transition-state theory on optB88-vdW//r²SCAN+rVV10 run on amorphous SiO2 surface bearing 4.1 OH groups per nm², MoO2Cl2 adsorbed on a full inhibitor layer of acetic acid (bound by AcOH + OH* → C2H3O2* + H2O; 3.4 per nm²), A = 1.45 nm², P = 10 Pa (remark: not checked against measurements; one patch of a glass that a learned potential made; the slab has a lower form; with estimated vibrations) finished: log10 of the equilibrium fractional coverage by the intact molecule at 400 °C, ignoring reactions = -7.8